Simulation summary

| Crystal | Space group | System | Functional | Remark | Result |
|---|---|---|---|---|---|
| unmodified copper (111) | - | ordered monolayer of the thiol C12H10S (R-SH → RS* + ½ H2, R = biphenyl-4-yl) | r2SCAN+rVV10 on rev-vdW-DF2 geometries | this kind of calculation missed its lab check; without the metal adatoms that real thiolates bind | molecular areal density of lowest energy per molecule (candidates 3.64, 4.55 and 5.21) 3.64 molecules/nm² |
| freestanding (110)-oriented film of rocksalt MgO (Fm-3m, 3 cation layers thick) | - | bare | r2SCAN+rVV10 | not checked against measurements; rough | singlet-to-triplet excitation energy 3.5 eV |
| arsenic triselenide | C2/m | Sb substitutional on Se (SbSe), on the 4i site with 3 As neighbours at a mean 2.58 Å, with the pure elements as reservoirs | rev-vdW-DF2 with HSE06 band edges | not checked against measurements | formation energy with the Fermi level at midgap 0.94 eV; thermodynamically stable charge state at EF = E_VBM + Eg/2 -1 e |
| all-bcc Mo(110)/Ta(110)/Mo(110) junction with 4 atomic layers of Ta | - | listed from the bottom up, strained by up to 3.1%, close-packed rows parallel | r2SCAN + Landauer transport | this method missed its lab check on sharp joins of pure metals; an idealized interface | AR 0.760 fΩ m²; 1 − T̄ (T̄ = mean electron transmission probability) 46.1 %; conductance per area from the Landauer formula 0.6072 ×10¹⁵ S/m² |
| aqueous cleavage of the Si-O bond of Si(OH)3-OGe(OH)3 (a cluster model of SiGe's oxide) by water (helped by H3PO4) | - | 3 further explicit waters, etchant at 1 mol/L, an alternative to the lowest path found, associative path | ωB97M-V/C-PCM//B3LYP-D4 | this method missed its lab check | overall free-energy barrier ΔG‡ (25 °C, largest climb from the reactants or any earlier minimum) 98.5 kJ mol⁻¹ |
| β-Si3N4(0001) with surface densities of 6.0 nm⁻² for NH2 and 6.0 nm⁻² for NH | - | band of the C-H stretch of CH3 bonded to N (the lower in wavenumber of 2 such; 2 modes per cell) at the reacting site after the step N-H* + SiMe3(NMe2) → N-SiMe2(NMe2)* + CH4, 1.5 nm² cell | r2SCAN+rVV10 | the product may have lower forms | mean internuclear distance r of the bonds taking part in the stretch 1.103 angstrom; interatomic force constant along the bond axis, from the Cartesian Hessian 26.8 eV/Å² |
| wurtzite AlN with La on 8.33% of the cation sites, with the dopants filling adjacent basal planes in turn | - | stress-free, Al44La4N48 cell | r2SCAN+rVV10 | - | volume/cation 22.20 Å3; c/a ratio 1.610; mean dimensionless internal parameter, u 0.3814 |
| dissociation of adsorbed SiF2N(CH3)2 into adsorbed SiFN(CH3)2 and an adsorbed F atom on Si-terminated PtSi(011) (axes b < a < c) | - | - | rev-vdW-DF2 | - | silicon-fluorine distance in the activated complex (bond being broken) 2.35 angstrom; rigid-slab imaginary frequency at the first-order saddle point, given as a positive number 142 cm⁻¹; q_Bader(ads) at the TS -0.48 e; zero-point energy correction to the forward activation energy -0.06 eV |